UFe₂P₂ (uranium iron phosphide) (P4/nmm, tetragonal) by PBEsol → V/N 13.2 Å^3/atom
Hf₄O₄S₃Te (I4mm, tetragonal), ordered, space group I4mm, 57% unlike pairs by r²SCAN+D3(BJ) → V/N 16.5 Å^3/atom
intermetallic Co₄Ni (Immm, orthorhombic) by PBEsol → V/N 10.4 Å^3/atom
SbS2H (R3m) by HSE06+D3(BJ) → V/N 15.0 Å^3/atom
AtCl₂F₃Si (Cmce, orthorhombic), under 0.5 GPa by r²SCAN+D3(BJ)-ATM → V/N 22.4 Å^3/atom
Mg₃La₂O₆ (magnesium lanthanum oxide) (R3m, rhombohedral) by r²SCAN → V/N 15.3 Å^3/atom
Cs₂NiF₆ (cesium hexafluoronickelate(IV)) (Fm-3m, cubic) by PBEsol → V/N 19.1 Å^3/atom
ordered Ba₀.₅Sr₀.₅CoO₃ (P4/mmm, tetragonal), initial structure: P4/m by SevenNet-0 (machine-learned potential) → V/N 12.1 Å^3/atom